Q: What does vdW-DF3-opt2 give for CoTi3 (Imm2)?
A: The D(E) averaged from about 0.2 eV below to about 0.2 eV above EF is 1.147 states/eV per atom and the average Fermi velocity is 1.799 10⁵ m/s.

Q: What does PBEsol+DMFT give for Fe substituting for In (site 2 of 2) in InSb-IV (Cmcm) (1 in 12)?
A: The highest long-lived on-site d-electron moment in the paramagnetic (PM) phase is 2.554 Bohr magnetons and the largest equal-time local magnetic moment of any d shell is 2.747 Bohr magnetons.